DFT results

Calculations on Li2NpF8 in I4/mmm with r2SCAN yield a V/N of 12.2 Å^3/atom.
Calculations on Sn3HgTl2Cl8 in R3m with r²SCAN+rVV10 yield a V/N of 34.7 Å^3/atom.
With r2SCAN, we obtain for Ag2La2O5 in C2/m a V/N of 15.2 Å^3/atom.
With r²SCAN+U, we obtain for V2ZrSr3O9 in C2 a V/N of 12.4 Å^3/atom.
With r2SCAN, we obtain for K2Sc2NpO6 in C2/m a V/N of 16.1 Å^3/atom.
With r2SCAN, we obtain for MnLaPN in P4/nmm a V/N of 15.0 Å^3/atom.
Calculations on InCd2TlF8 in P2/m with r2SCAN yield a V/N of 16.1 Å^3/atom.
Calculations on ZnPd2Sr3 in Pnma with r2SCAN yield a V/N of 28.9 Å^3/atom.